Calculated properties

Compound  Symmetry  System  Method  Remark  Result
LaSc2S3  Immm  -  GGA-PBEsol  -  DOS within ~0.4 eV of EF 0.551 states/eV per atom; Drude plasma energy ħω_p averaged over directions 5.403 eV; direction-averaged ρλ 11.01 10⁻¹⁶ Ω m²; E_mix (ref. LaS and ScS, both Fm-3m) 80.64 meV atom⁻¹
ordered Mg₀.₂Zn₀.₈S₀.₈Se₀.₂  R3m, no. 160  (11-20) slab, d_slab = 7.8 Å  GGA-PBE  -  surface energy γ 0.34 J/m²
LaYC₂I₂  Cm, no. 8  freestanding sheet, 2 ML  optB88-vdW  doubtful  electron work function 4.68 eV
CoAuCuIn  F-43m, no. 216  (110) slab, d_slab = 6.4 Å  PW91  doubtful  electron work function 4.62 eV
ordered MgS₀.₆Se₀.₄  Cm, no. 8  (010) slab, d_slab = 6.1 Å  r2SCAN meta-GGA  doubtful: it includes the strain energy of another functional's geometry  surface energy γ 0.64 J/m²
marcasite-type copper diselenide  -  neutral Cu on the Se site (Cu_Se), supercell size: 24 atoms  GGA-PBEsol  -  average outward movement of the atoms coordinating the defect site 0.043 Å; maximum change in position of a host atom 0.231 Å
LuThAl₆  P-6m2, no. 187  -  MACE-MPA-0 (machine-learned potential)  -  bulk modulus 85 GPa
ScN  -  (001) film, about 11 Å thick, with Al for the outermost Sc  GGA-PBEsol  -  electron affinity 5.18 eV
MgCoGeO₄  Imma, no. 74  -  PBE+U  -  highest spin magnetic moment among all atomic sites 2.722 Bohr magnetons
ordered BiSbSe₁.₅S₀.₅Te  Pm, no. 6  -  DFT-LDA  -  E_mix (ref. BiSbSe₂Te and BiSbS₂Te, both P2/m) 0.556 meV atom⁻¹
Nb3CN2  Amm2  (010) surface, 9.1 Å film  r2SCAN meta-GGA  -  DOS within ~0.2 eV of EF 0.542 states/eV per atom
NbN  -  (11-20) film, about 7 Å thick  optB86b-vdW  -  electron work function 4.29 eV
IrCu  R-3m, no. 166  (11-20) slab, d_slab = 8.0 Å  LDA (VWN)  -  DOS within ~0.2 eV of EF 1.241 states/eV per atom
BiSbSeTe₂  R3m, no. 160  freestanding sheet, 1L  LAK  -  hole effective mass mh* harmonically averaged over directions 0.296 m0
NbSSe  P3m1, no. 156  freestanding sheet, 3 ML  PBE+D3(BJ)  doubtful  electron work function 4.90 eV
MgCuAl2  Cmcm  (001) surface, 14.1 Å film  r2SCAN meta-GGA  doubtful: it includes the strain energy of another functional's geometry  surface energy γ 1.54 J/m²